Crystal	Space group	Case	Method	Result
Ni2AsI	-	(11-20) film, about 8 Å thick (on the ordered crystal's own axes), with Cl for the outermost I	PBE	average nearest-neighbor distance ⟨dNN⟩ 2.339 Å; geometric thickness (center to center of the outermost atoms) 7.310 Å; distance from a substituent to the closest unsubstituted atom of the slab 2.247 Å
zinc-blende HfC	F-43m	(110) surface, 3.5 Å film	PBEsol	average nearest-neighbor distance ⟨dNN⟩ 2.052 Å; geometric slab thickness excluding atomic radii 1.589 Å; minimum distance between any two atoms 2.052 Å
Br2 Cl1 Cs1 Ge1	Cm, No. 8	(010) slab, 16.0 Å film	r²SCAN	average nearest-neighbor distance ⟨dNN⟩ 2.695 Å; geometric slab thickness excluding atomic radii 15.21 Å; minimum distance between any two atoms 2.324 Å
stishovite (SiO2)	P42/mnm, No. 136	(110) slab, 11.9 Å film	PBEsol	average nearest-neighbor distance ⟨dNN⟩ 1.730 Å; geometric slab thickness excluding atomic radii 11.34 Å; minimum distance between any two atoms 1.671 Å
WGeSi	I4mm	(100) surface, 8.1 Å film	PBEsol	average nearest-neighbor distance ⟨dNN⟩ 2.577 Å; geometric slab thickness excluding atomic radii 6.682 Å; minimum distance between any two atoms 2.505 Å
Ga1 Sb1	I-4m2, No. 119	(100) slab, 13.6 Å film	r²SCAN	average nearest-neighbor distance ⟨dNN⟩ 2.796 Å; geometric slab thickness excluding atomic radii 11.09 Å; minimum distance between any two atoms 2.777 Å
Al1 O4 V1	I-4m2, No. 119	(100) slab, 3.7 Å film	PBE	average nearest-neighbor distance ⟨dNN⟩ 1.764 Å; geometric slab thickness excluding atomic radii 2.694 Å; minimum distance between any two atoms 1.680 Å
SnGeN2	Ima2	(010) surface, 7.8 Å film	PBE	average nearest-neighbor distance ⟨dNN⟩ 1.924 Å; geometric slab thickness excluding atomic radii 5.964 Å; minimum distance between any two atoms 1.748 Å
Cd1 Mg1 Te2	P3m1, No. 156	(11-20) slab, 4.6 Å film	PBE	average nearest-neighbor distance ⟨dNN⟩ 2.762 Å; geometric slab thickness excluding atomic radii 2.841 Å; minimum distance between any two atoms 2.747 Å
tetragonal YOCl	P4/nmm	(100) surface, 5.9 Å film	PBE	average nearest-neighbor distance ⟨dNN⟩ 2.349 Å; geometric slab thickness excluding atomic radii 5.760 Å; minimum distance between any two atoms 2.176 Å
fcc Rh	-	(001) slab, 23.0 Å film	PBE	average nearest-neighbor distance ⟨dNN⟩ 2.688 Å; geometric slab thickness excluding atomic radii 20.92 Å; minimum distance between any two atoms 2.651 Å
Bi1 Lu2 Pt2 Sb1	R3m, No. 160	(11-20) slab, 6.9 Å film	PBEsol	average nearest-neighbor distance ⟨dNN⟩ 2.741 Å; geometric slab thickness excluding atomic radii 5.167 Å; minimum distance between any two atoms 2.651 Å
Co1 Si2	-	(111) surface slab, about 12 Å thick, with Cu for the outermost Si	PBE	average nearest-neighbor distance ⟨dNN⟩ 2.289 Å; distance from a substituent to the closest unsubstituted atom of the slab 2.353 Å
Al2 Co1 Ni1	P21, No. 4	(100) slab, 9.1 Å film	r²SCAN	average nearest-neighbor distance ⟨dNN⟩ 2.368 Å; geometric slab thickness excluding atomic radii 7.545 Å; minimum distance between any two atoms 2.322 Å
NaCl-type ScBi	-	(001) slab, 15.0 Å film	PBEsol	average nearest-neighbor distance ⟨dNN⟩ 2.928 Å; geometric slab thickness excluding atomic radii 12.19 Å; minimum distance between any two atoms 2.867 Å
NaCl-type InP	-	(001) slab, 16.4 Å film	PBEsol	average nearest-neighbor distance ⟨dNN⟩ 2.697 Å; geometric slab thickness excluding atomic radii 13.81 Å; minimum distance between any two atoms 2.688 Å
Al1 Co2 Nb1	P4/mmm, No. 123	(110) slab, 3.9 Å film	r²SCAN	average nearest-neighbor distance ⟨dNN⟩ 2.461 Å; geometric slab thickness excluding atomic radii 2.356 Å; minimum distance between any two atoms 2.446 Å
Sc2O3	R-3c	(10-11) surface, 6.6 Å film	PBEsol	average nearest-neighbor distance ⟨dNN⟩ 2.027 Å; geometric slab thickness excluding atomic radii 4.456 Å; minimum distance between any two atoms 1.977 Å
Ge2 Si4 Ta1 W2	Cm, No. 8	(010) slab, 9.2 Å film	PBEsol	average nearest-neighbor distance ⟨dNN⟩ 2.572 Å; geometric slab thickness excluding atomic radii 7.321 Å; minimum distance between any two atoms 2.496 Å
PtAl	-	(001) film, about 7 Å thick, with Ni for the outermost Al	PBEsol	average nearest-neighbor distance ⟨dNN⟩ 2.508 Å; geometric thickness (center to center of the outermost atoms) 5.346 Å; distance from a substituent to the closest unsubstituted atom of the slab 2.547 Å
TiRuO4	Cmmm	(100) surface, 9.7 Å film	PBEsol	average nearest-neighbor distance ⟨dNN⟩ 1.904 Å; geometric slab thickness excluding atomic radii 8.834 Å; minimum distance between any two atoms 1.836 Å
Co2 Cr1 Si1	Fm-3m, No. 225	(110) slab, 4.0 Å film	PBE	average nearest-neighbor distance ⟨dNN⟩ 2.368 Å; geometric slab thickness excluding atomic radii 2.197 Å; minimum distance between any two atoms 2.363 Å
AgNO2	Imm2	sheet, 5 layers	PBE+D3(BJ)	average nearest-neighbor distance ⟨dNN⟩ 1.479 Å; geometric thickness (center to center of the outermost atoms) 16.42 Å; average interlayer spacing 3.510 Å
CoAg	P-6m2	(11-20) surface, 9.3 Å film	PBEsol	average nearest-neighbor distance ⟨dNN⟩ 2.450 Å; geometric slab thickness excluding atomic radii 8.504 Å; minimum distance between any two atoms 2.217 Å